Calculated properties

At the DFT-r2SCAN level, Zr4Ir2N in Fd-3m shows a shear modulus μ of 80 GPa and a Young's modulus of elasticity of 211 GPa.
At the r2SCAN+rVV10 level, the TaNbB (170) surface in Cmcm shows a vacuum work function of 4.3 eV.